Calculated properties

Compound & Symmetry & System & Functional & Remark & ΔEf [eV] \\
\hline
Zr₈In₂C₃N₃ & P3̄m1 & V_Zr (q = 0) defect (next to 6 N), 48-atom cell, from the pure elements & GGA-PBEsol & - & 4.32 \\
MgSc₃Pd₁₂ & P4/mmm & V_Pd (q = 0) defect (site 2 of 5), 32-atom cell, from the pure elements & SOGGA & doubtful: it includes the strain energy of another functional's geometry & 1.91 \\